Computed values

Task: estimate the Boltzmann equation in PET-MAD, on a structure that the potential relaxed and DFT didn't result for RbNa2LiSc4Si8O24 (C2/m) (temperature: 300).
Answer: mean phonon thermal conductivity κ_ph at 300 K from the Peierls-Boltzmann equation with a learned interatomic potential 2.41 W/(m·K), BTE-calculated κ_latt in the direction of easiest heat flow at 300 K (ML interatomic potential) 3.61 W/(m·K), Boltzmann-transport lattice thermal conductivity κ_l along the poorest-conducting direction at 300 K from a machine-learned force field 1.42 W/(m·K), lattice thermal conductivity anisotropy ratio κ_max/κ_min at 300 K (BTE, machine-learned potential) 2.54, average isotopically pure lattice thermal conductivity at 300 K (BTE, machine-learning potential) 2.42 W/(m·K) and mean ratio of phonon linewidth to phonon frequency at 300 K from the Boltzmann equation with MLIP force constants 2.94 %

Task: estimate the Boltzmann equation in PET-MAD, on a structure that the potential relaxed and DFT didn't result for KSnN (P63mc, No. 186) (temperature: 300).
Answer: mean phonon thermal conductivity κ_ph at 300 K from the Peierls-Boltzmann equation with a learned interatomic potential 13.35 W/(m·K), BTE-calculated κ_latt in the direction of easiest heat flow at 300 K (ML interatomic potential) 18.55 W/(m·K), Boltzmann-transport lattice thermal conductivity κ_l along the poorest-conducting direction at 300 K from a machine-learned force field 2.95 W/(m·K), lattice thermal conductivity anisotropy ratio κ_max/κ_min at 300 K (BTE, machine-learned potential) 6.28, average isotopically pure lattice thermal conductivity at 300 K (BTE, machine-learning potential) 14.78 W/(m·K) and mean ratio of phonon linewidth to phonon frequency at 300 K from the Boltzmann equation with MLIP force constants 0.80 %

Task: estimate the Boltzmann equation in PET-MAD, on a structure that the potential relaxed and DFT didn't result for AlAsO4 (I41md, No. 109) (temperature: 300).
Answer: mean phonon thermal conductivity κ_ph at 300 K from the Peierls-Boltzmann equation with a learned interatomic potential 26.62 W/(m·K), BTE-calculated κ_latt in the direction of easiest heat flow at 300 K (ML interatomic potential) 31.12 W/(m·K), Boltzmann-transport lattice thermal conductivity κ_l along the poorest-conducting direction at 300 K from a machine-learned force field 24.36 W/(m·K), lattice thermal conductivity anisotropy ratio κ_max/κ_min at 300 K (BTE, machine-learned potential) 1.28, average isotopically pure lattice thermal conductivity at 300 K (BTE, machine-learning potential) 26.65 W/(m·K) and mean ratio of phonon linewidth to phonon frequency at 300 K from the Boltzmann equation with MLIP force constants 0.86 %

Q: What does Boltzmann equation in PET-MAD, on a structure that the potential relaxed and DFT didn't give for Cu2GeO4 (I41/amd, No. 141) (temperature: 300)?
A: The mean phonon thermal conductivity κ_ph at 300 K from the Peierls-Boltzmann equation with a learned interatomic potential is 13.83 W/(m·K), the BTE-calculated κ_latt in the direction of easiest heat flow at 300 K (ML interatomic potential) is 18.56 W/(m·K), the Boltzmann-transport lattice thermal conductivity κ_l along the poorest-conducting direction at 300 K from a machine-learned force field is 4.38 W/(m·K), the lattice thermal conductivity anisotropy ratio κ_max/κ_min at 300 K (BTE, machine-learned potential) is 4.24, the average isotopically pure lattice thermal conductivity at 300 K (BTE, machine-learning potential) is 14.05 W/(m·K) and the mean ratio of phonon linewidth to phonon frequency at 300 K from the Boltzmann equation with MLIP force constants is 1.32 %.

Task: estimate the Boltzmann equation in PET-MAD, on a structure that the potential relaxed and DFT didn't result for MgB12C2 (Imma, No. 74) (temperature: 300).
Answer: mean phonon thermal conductivity κ_ph at 300 K from the Peierls-Boltzmann equation with a learned interatomic potential 30.59 W/(m·K), BTE-calculated κ_latt in the direction of easiest heat flow at 300 K (ML interatomic potential) 36.82 W/(m·K), Boltzmann-transport lattice thermal conductivity κ_l along the poorest-conducting direction at 300 K from a machine-learned force field 23.36 W/(m·K), lattice thermal conductivity anisotropy ratio κ_max/κ_min at 300 K (BTE, machine-learned potential) 1.58, average isotopically pure lattice thermal conductivity at 300 K (BTE, machine-learning potential) 35.76 W/(m·K) and mean ratio of phonon linewidth to phonon frequency at 300 K from the Boltzmann equation with MLIP force constants 0.34 %

Task: estimate the Boltzmann equation in PET-OMat, on a structure that the potential relaxed and DFT didn't result for VBO3 (R-3c) (temperature: 300, grain: 50).
Answer: mean phonon thermal conductivity κ_ph at 300 K from the Peierls-Boltzmann equation with a learned interatomic potential 30.92 W/(m·K), BTE-calculated κ_latt in the direction of easiest heat flow at 300 K (ML interatomic potential) 31.77 W/(m·K), Boltzmann-transport lattice thermal conductivity κ_l along the poorest-conducting direction at 300 K from a machine-learned force field 29.24 W/(m·K), lattice thermal conductivity anisotropy ratio κ_max/κ_min at 300 K (BTE, machine-learned potential) 1.09, average isotopically pure lattice thermal conductivity at 300 K (BTE, machine-learning potential) 31.20 W/(m·K) and mean ratio of phonon linewidth to phonon frequency at 300 K from the Boltzmann equation with MLIP force constants 0.64 %

Task: estimate the Boltzmann equation in PET-MAD, on a structure that the potential relaxed and DFT didn't result for Cs2YReN4 (Pmn21, No. 31) (temperature: 300).
Answer: mean phonon thermal conductivity κ_ph at 300 K from the Peierls-Boltzmann equation with a learned interatomic potential 0.97 W/(m·K), BTE-calculated κ_latt in the direction of easiest heat flow at 300 K (ML interatomic potential) 1.08 W/(m·K), Boltzmann-transport lattice thermal conductivity κ_l along the poorest-conducting direction at 300 K from a machine-learned force field 0.80 W/(m·K), lattice thermal conductivity anisotropy ratio κ_max/κ_min at 300 K (BTE, machine-learned potential) 1.35, average isotopically pure lattice thermal conductivity at 300 K (BTE, machine-learning potential) 0.97 W/(m·K) and mean ratio of phonon linewidth to phonon frequency at 300 K from the Boltzmann equation with MLIP force constants 2.87 %

Q: What does Boltzmann equation in PET-MAD, on a structure that the potential relaxed and DFT didn't give for CsRbAgTaTe4 (P-1, No. 2) (temperature: 300)?
A: The mean phonon thermal conductivity κ_ph at 300 K from the Peierls-Boltzmann equation with a learned interatomic potential is 0.21 W/(m·K), the average isotopically pure lattice thermal conductivity at 300 K (BTE, machine-learning potential) is 0.21 W/(m·K), the mean ratio of phonon linewidth to phonon frequency at 300 K from the Boltzmann equation with MLIP force constants is 7.95 %, the wave-like tunneling fraction of κ_L at 300 K from the Boltzmann transport equation with a machine learning potential is 38.19 %, the Γ_4ph/Γ_total of heat-carrying modes (300 K, BTE, ML potential) is 16.3 % and the phonon mean free path at 50% cumulative lattice thermal conductivity at 300 K (BTE, machine-learning potential) is 8.2 nm.

Q: What does Boltzmann equation in PET-MAD, on a structure that the potential relaxed and DFT didn't give for YScTe2Se2 (P-1, No. 2) (temperature: 300)?
A: The mean phonon thermal conductivity κ_ph at 300 K from the Peierls-Boltzmann equation with a learned interatomic potential is 0.95 W/(m·K), the BTE-calculated κ_latt in the direction of easiest heat flow at 300 K (ML interatomic potential) is 1.19 W/(m·K), the Boltzmann-transport lattice thermal conductivity κ_l along the poorest-conducting direction at 300 K from a machine-learned force field is 0.76 W/(m·K), the lattice thermal conductivity anisotropy ratio κ_max/κ_min at 300 K (BTE, machine-learned potential) is 1.56, the average isotopically pure lattice thermal conductivity at 300 K (BTE, machine-learning potential) is 0.96 W/(m·K) and the mean ratio of phonon linewidth to phonon frequency at 300 K from the Boltzmann equation with MLIP force constants is 4.27 %.

Task: estimate the Boltzmann equation in PET-MAD, on a structure that the potential relaxed and DFT didn't result for full-Heusler Fe2VAl (temperature: 300).
Answer: mean phonon thermal conductivity κ_ph at 300 K from the Peierls-Boltzmann equation with a learned interatomic potential 77.75 W/(m·K), BTE-calculated κ_latt in the direction of easiest heat flow at 300 K (ML interatomic potential) 77.75 W/(m·K), Boltzmann-transport lattice thermal conductivity κ_l along the poorest-conducting direction at 300 K from a machine-learned force field 77.75 W/(m·K), lattice thermal conductivity anisotropy ratio κ_max/κ_min at 300 K (BTE, machine-learned potential) 1.00, average isotopically pure lattice thermal conductivity at 300 K (BTE, machine-learning potential) 83.06 W/(m·K) and mean ratio of phonon linewidth to phonon frequency at 300 K from the Boltzmann equation with MLIP force constants 0.20 %
Experimentally, it has a thermal conductivity of 27 W/(m K) (Heusler, 300 K).

Q: What does Boltzmann equation in PET-MAD, on a structure that the potential relaxed and DFT didn't give for InRh3S6 (I41/amd, No. 141) (temperature: 300)?
A: The mean phonon thermal conductivity κ_ph at 300 K from the Peierls-Boltzmann equation with a learned interatomic potential is 9.31 W/(m·K), the BTE-calculated κ_latt in the direction of easiest heat flow at 300 K (ML interatomic potential) is 10.22 W/(m·K), the Boltzmann-transport lattice thermal conductivity κ_l along the poorest-conducting direction at 300 K from a machine-learned force field is 7.47 W/(m·K), the lattice thermal conductivity anisotropy ratio κ_max/κ_min at 300 K (BTE, machine-learned potential) is 1.37, the average isotopically pure lattice thermal conductivity at 300 K (BTE, machine-learning potential) is 9.33 W/(m·K) and the mean ratio of phonon linewidth to phonon frequency at 300 K from the Boltzmann equation with MLIP force constants is 0.62 %.

Q: What does Boltzmann equation in PET-MAD, on a structure that the potential relaxed and DFT didn't give for Lu2Y2C3 (I213) (temperature: 300)?
A: The mean phonon thermal conductivity κ_ph at 300 K from the Peierls-Boltzmann equation with a learned interatomic potential is 1.70 W/(m·K), the BTE-calculated κ_latt in the direction of easiest heat flow at 300 K (ML interatomic potential) is 1.70 W/(m·K), the Boltzmann-transport lattice thermal conductivity κ_l along the poorest-conducting direction at 300 K from a machine-learned force field is 1.70 W/(m·K), the lattice thermal conductivity anisotropy ratio κ_max/κ_min at 300 K (BTE, machine-learned potential) is 1.00, the average isotopically pure lattice thermal conductivity at 300 K (BTE, machine-learning potential) is 1.70 W/(m·K) and the mean ratio of phonon linewidth to phonon frequency at 300 K from the Boltzmann equation with MLIP force constants is 4.28 %.

Q: What does Boltzmann equation in PET-OMat, on a structure that the potential relaxed and DFT didn't give for Ba2FeSbO6 (Fm-3m, No. 225) (temperature: 300, grain: 50)?
A: The mean phonon thermal conductivity κ_ph at 300 K from the Peierls-Boltzmann equation with a learned interatomic potential is 5.50 W/(m·K), the BTE-calculated κ_latt in the direction of easiest heat flow at 300 K (ML interatomic potential) is 5.50 W/(m·K), the Boltzmann-transport lattice thermal conductivity κ_l along the poorest-conducting direction at 300 K from a machine-learned force field is 5.50 W/(m·K), the lattice thermal conductivity anisotropy ratio κ_max/κ_min at 300 K (BTE, machine-learned potential) is 1.00, the average isotopically pure lattice thermal conductivity at 300 K (BTE, machine-learning potential) is 5.52 W/(m·K) and the mean ratio of phonon linewidth to phonon frequency at 300 K from the Boltzmann equation with MLIP force constants is 2.55 %.

Q: What does Boltzmann equation in PET-MAD, on a structure that the potential relaxed and DFT didn't give for Sn2Ge (Cmcm, No. 63) (temperature: 300)?
A: The mean phonon thermal conductivity κ_ph at 300 K from the Peierls-Boltzmann equation with a learned interatomic potential is 7.17 W/(m·K), the BTE-calculated κ_latt in the direction of easiest heat flow at 300 K (ML interatomic potential) is 8.21 W/(m·K), the Boltzmann-transport lattice thermal conductivity κ_l along the poorest-conducting direction at 300 K from a machine-learned force field is 5.17 W/(m·K), the lattice thermal conductivity anisotropy ratio κ_max/κ_min at 300 K (BTE, machine-learned potential) is 1.59, the average isotopically pure lattice thermal conductivity at 300 K (BTE, machine-learning potential) is 7.41 W/(m·K) and the mean ratio of phonon linewidth to phonon frequency at 300 K from the Boltzmann equation with MLIP force constants is 1.09 %.

Task: estimate the Boltzmann equation in PET-MAD, on a structure that the potential relaxed and DFT didn't result for MgAlSbTe (Pna21) (temperature: 300).
Answer: mean phonon thermal conductivity κ_ph at 300 K from the Peierls-Boltzmann equation with a learned interatomic potential 10.53 W/(m·K), BTE-calculated κ_latt in the direction of easiest heat flow at 300 K (ML interatomic potential) 12.23 W/(m·K), Boltzmann-transport lattice thermal conductivity κ_l along the poorest-conducting direction at 300 K from a machine-learned force field 9.32 W/(m·K), lattice thermal conductivity anisotropy ratio κ_max/κ_min at 300 K (BTE, machine-learned potential) 1.31, average isotopically pure lattice thermal conductivity at 300 K (BTE, machine-learning potential) 10.84 W/(m·K) and mean ratio of phonon linewidth to phonon frequency at 300 K from the Boltzmann equation with MLIP force constants 0.69 %

Q: What does Boltzmann equation in PET-MAD, on a structure that the potential relaxed and DFT didn't give for Cs2Mg8Te9 (Pm-3m, No. 221) (temperature: 300)?
A: The mean phonon thermal conductivity κ_ph at 300 K from the Peierls-Boltzmann equation with a learned interatomic potential is 0.76 W/(m·K), the BTE-calculated κ_latt in the direction of easiest heat flow at 300 K (ML interatomic potential) is 0.76 W/(m·K), the Boltzmann-transport lattice thermal conductivity κ_l along the poorest-conducting direction at 300 K from a machine-learned force field is 0.76 W/(m·K), the lattice thermal conductivity anisotropy ratio κ_max/κ_min at 300 K (BTE, machine-learned potential) is 1.00, the average isotopically pure lattice thermal conductivity at 300 K (BTE, machine-learning potential) is 0.76 W/(m·K) and the mean ratio of phonon linewidth to phonon frequency at 300 K from the Boltzmann equation with MLIP force constants is 2.02 %.

Task: estimate the Boltzmann equation in PET-MAD, on a structure that the potential relaxed and DFT didn't result for ZnGaON (P3m1, No. 156) (temperature: 300, grain: 20).
Answer: mean phonon thermal conductivity κ_ph at 300 K from the Peierls-Boltzmann equation with a learned interatomic potential 74.74 W/(m·K), BTE-calculated κ_latt in the direction of easiest heat flow at 300 K (ML interatomic potential) 77.99 W/(m·K), Boltzmann-transport lattice thermal conductivity κ_l along the poorest-conducting direction at 300 K from a machine-learned force field 68.23 W/(m·K), lattice thermal conductivity anisotropy ratio κ_max/κ_min at 300 K (BTE, machine-learned potential) 1.14, average isotopically pure lattice thermal conductivity at 300 K (BTE, machine-learning potential) 81.50 W/(m·K) and mean ratio of phonon linewidth to phonon frequency at 300 K from the Boltzmann equation with MLIP force constants 0.70 %

Task: estimate the Boltzmann equation in PET-MAD, on a structure that the potential relaxed and DFT didn't result for SrW2O7 (P21/c, No. 14) (temperature: 300).
Answer: mean phonon thermal conductivity κ_ph at 300 K from the Peierls-Boltzmann equation with a learned interatomic potential 0.95 W/(m·K), mean ratio of phonon linewidth to phonon frequency at 300 K from the Boltzmann equation with MLIP force constants 4.66 % and wave-like tunneling fraction of κ_L at 300 K from the Boltzmann transport equation with a machine learning potential 48.08 %

Q: What does Boltzmann equation in PET-MAD, on a structure that the potential relaxed and DFT didn't give for CoIrAs6 (C2/m, No. 12) (temperature: 300, grain: 50)?
A: The mean phonon thermal conductivity κ_ph at 300 K from the Peierls-Boltzmann equation with a learned interatomic potential is 16.34 W/(m·K), the BTE-calculated κ_latt in the direction of easiest heat flow at 300 K (ML interatomic potential) is 16.74 W/(m·K), the Boltzmann-transport lattice thermal conductivity κ_l along the poorest-conducting direction at 300 K from a machine-learned force field is 15.86 W/(m·K), the lattice thermal conductivity anisotropy ratio κ_max/κ_min at 300 K (BTE, machine-learned potential) is 1.06, the average isotopically pure lattice thermal conductivity at 300 K (BTE, machine-learning potential) is 16.36 W/(m·K) and the mean ratio of phonon linewidth to phonon frequency at 300 K from the Boltzmann equation with MLIP force constants is 0.26 %.

Q: What does Boltzmann equation in PET-MAD, on a structure that the potential relaxed and DFT didn't give for La2O2Te (I4/mmm, No. 139) (temperature: 300)?
A: The mean phonon thermal conductivity κ_ph at 300 K from the Peierls-Boltzmann equation with a learned interatomic potential is 9.12 W/(m·K), the BTE-calculated κ_latt in the direction of easiest heat flow at 300 K (ML interatomic potential) is 11.03 W/(m·K), the Boltzmann-transport lattice thermal conductivity κ_l along the poorest-conducting direction at 300 K from a machine-learned force field is 5.29 W/(m·K), the lattice thermal conductivity anisotropy ratio κ_max/κ_min at 300 K (BTE, machine-learned potential) is 2.08, the average isotopically pure lattice thermal conductivity at 300 K (BTE, machine-learning potential) is 9.30 W/(m·K) and the mean ratio of phonon linewidth to phonon frequency at 300 K from the Boltzmann equation with MLIP force constants is 1.40 %.

Task: estimate the Boltzmann equation in PET-MAD, on a structure that the potential relaxed and DFT didn't result for CsBa3VAs4 (P-43n) (temperature: 300).
Answer: mean phonon thermal conductivity κ_ph at 300 K from the Peierls-Boltzmann equation with a learned interatomic potential 0.67 W/(m·K), BTE-calculated κ_latt in the direction of easiest heat flow at 300 K (ML interatomic potential) 0.67 W/(m·K), Boltzmann-transport lattice thermal conductivity κ_l along the poorest-conducting direction at 300 K from a machine-learned force field 0.67 W/(m·K), lattice thermal conductivity anisotropy ratio κ_max/κ_min at 300 K (BTE, machine-learned potential) 1.00, average isotopically pure lattice thermal conductivity at 300 K (BTE, machine-learning potential) 0.67 W/(m·K) and mean ratio of phonon linewidth to phonon frequency at 300 K from the Boltzmann equation with MLIP force constants 2.73 %

Task: estimate the Boltzmann equation in PET-MAD, on a structure that the potential relaxed and DFT didn't result for ReAlSi (P4/nmm, No. 129) (temperature: 300, grain: 20).
Answer: mean phonon thermal conductivity κ_ph at 300 K from the Peierls-Boltzmann equation with a learned interatomic potential 20.14 W/(m·K), BTE-calculated κ_latt in the direction of easiest heat flow at 300 K (ML interatomic potential) 23.10 W/(m·K), Boltzmann-transport lattice thermal conductivity κ_l along the poorest-conducting direction at 300 K from a machine-learned force field 14.23 W/(m·K), lattice thermal conductivity anisotropy ratio κ_max/κ_min at 300 K (BTE, machine-learned potential) 1.62, average isotopically pure lattice thermal conductivity at 300 K (BTE, machine-learning potential) 20.29 W/(m·K) and mean ratio of phonon linewidth to phonon frequency at 300 K from the Boltzmann equation with MLIP force constants 0.77 %

Q: What does Boltzmann equation in PET-MAD, on a structure that the potential relaxed and DFT didn't give for Ge3SiO8 (Pmmm, No. 47) (temperature: 300, grain: 20)?
A: The mean phonon thermal conductivity κ_ph at 300 K from the Peierls-Boltzmann equation with a learned interatomic potential is 37.98 W/(m·K), the BTE-calculated κ_latt in the direction of easiest heat flow at 300 K (ML interatomic potential) is 51.96 W/(m·K), the Boltzmann-transport lattice thermal conductivity κ_l along the poorest-conducting direction at 300 K from a machine-learned force field is 28.47 W/(m·K), the lattice thermal conductivity anisotropy ratio κ_max/κ_min at 300 K (BTE, machine-learned potential) is 1.83, the average isotopically pure lattice thermal conductivity at 300 K (BTE, machine-learning potential) is 39.96 W/(m·K) and the mean ratio of phonon linewidth to phonon frequency at 300 K from the Boltzmann equation with MLIP force constants is 0.87 %.

Task: estimate the Boltzmann equation in PET-MAD, on a structure that the potential relaxed and DFT didn't result for YZnAsO (P4/nmm, No. 129) (temperature: 300).
Answer: mean phonon thermal conductivity κ_ph at 300 K from the Peierls-Boltzmann equation with a learned interatomic potential 4.87 W/(m·K), average isotopically pure lattice thermal conductivity at 300 K (BTE, machine-learning potential) 4.89 W/(m·K), mean ratio of phonon linewidth to phonon frequency at 300 K from the Boltzmann equation with MLIP force constants 3.10 %, wave-like tunneling fraction of κ_L at 300 K from the Boltzmann transport equation with a machine learning potential 4.00 %, Γ_4ph/Γ_total of heat-carrying modes (300 K, BTE, ML potential) 6.0 % and phonon mean free path at 50% cumulative lattice thermal conductivity at 300 K (BTE, machine-learning potential) 14.0 nm